DFT results

beta-Si3N4, oxygen interstitial defect (O_i), charge -1, spin 1/2, about Cs symmetry, nucleus: N with 3 Si at 1.70 to 1.77 Å, 2.52 Å from the atom with the most spin, mean of 2 alike by PBEsol on HSE06 geometries (remark: this charge is never the stable one) => isotropic ¹⁴N hyperfine coupling a -1.37 MHz, axial ¹⁴N hyperfine coupling b (A∥ = a + 2b) 0.32 MHz, quadrupole coupling eQVzz/h of ¹⁴N -2.40 MHz, net spin on the atom (in its Voronoi cell) 0.000 electrons
h-BN, hydrogen–hydrogen complex (H_i–H_i), at the measured lattice, charge -1, spin 1/2, about C2h symmetry, nucleus: N with 3 B at 1.43 to 1.49 Å, 2.25 Å from the atom with the most spin, mean of 4 alike by PBEsol on HSE06 geometries (remark: this charge is never the stable one) => isotropic ¹⁴N hyperfine coupling a 4.74 MHz, axial ¹⁴N hyperfine coupling b (A∥ = a + 2b) 1.93 MHz, quadrupole coupling eQVzz/h of ¹⁴N -0.30 MHz, net spin on the atom (in its Voronoi cell) 0.036 electrons
GaN, vacancy–boron complex (VGa–BGa), charge -2, spin 1/2, about C1 symmetry, nucleus: N with 1 B at 1.60 Å and 2 Ga at 1.99 to 2.00 Å, with the most spin by HSE => isotropic ¹⁴N hyperfine coupling a 37.5 MHz, axial ¹⁴N hyperfine coupling b (A∥ = a + 2b) 39.7 MHz, quadrupole coupling eQVzz/h of ¹⁴N 3.70 MHz, field-gradient asymmetry η 0.33, net spin on the atom (in its Voronoi cell) 0.851 electrons, net s spin on the atom (in its PAW sphere) 0.024 electrons
wurtzite AlN in P63mc, C on N's site, charge +1, spin 1, about C1 symmetry, nucleus: N with 4 Al at 1.85 to 1.92 Å, 3.14 Å from the atom with the most spin, mean of 2 alike by r2SCAN on HSE06 geometries (remark: in a test radical the isotropic part was over 25% off the all-electron value) => isotropic ¹⁴N hyperfine coupling a 2.52 MHz, axial ¹⁴N hyperfine coupling b (A∥ = a + 2b) 1.64 MHz
Si2N2O in Cmc21, F on O's site next to a vacancy of Si, charge -2, spin 1/2, about C1 symmetry, nucleus: N with 2 Si at 1.62 to 1.63 Å, 3.0 Å from the atom with the most spin by r2SCAN on HSE06 geometries (remark: in a test radical the isotropic part was over 25% off the all-electron value) => isotropic ¹⁴N hyperfine coupling a 23.0 MHz, axial ¹⁴N hyperfine coupling b (A∥ = a + 2b) 4.28 MHz
alpha-quartz SiO2 in P3221, fluorine–nitrogen complex (F_i–N_O), charge -1, spin 1/2, about C1 symmetry, nucleus: N with 2 Si at 1.69 to 1.73 Å, part of the defect and with the most spin by r2SCAN on HSE06 geometries (remark: in a test radical the isotropic part was over 25% off the all-electron value) => isotropic ¹⁴N hyperfine coupling a 53.1 MHz, axial ¹⁴N hyperfine coupling b (A∥ = a + 2b) 40.3 MHz